Calculated properties

## AlPt2Co3 in P2/m, Zn replacing Pt (ZnPt) (site 1 of 3), 25% Zn
WC results
density of states within about 0.4 eV of the Fermi level: 1.173 states/eV per atom
spin polarisation near the Fermi level: -63.68 %
net spin moment of the cell: 8.941 μB
largest spin moment on one atom: 1.454 μB

## L12 Sn3La in Pm-3m
PBE results
remark: doubtful: the average over energy may be far from the value at the Fermi level itself, and can even change the other way
density of states within about 0.4 eV of the Fermi level: 0.585 states/eV per atom

## Cu in Fm-3m, substitutional Pd impurity (PdCu), 1 in 27
PBE results
remark: doubtful
density of states within about 0.4 eV of the Fermi level: 0.279 states/eV per atom

## rock salt VC, Ta replacing vanadium (Ta_V), 1 in 16
LDA results
density of states within about 0.4 eV of the Fermi level: 0.552 states/eV per atom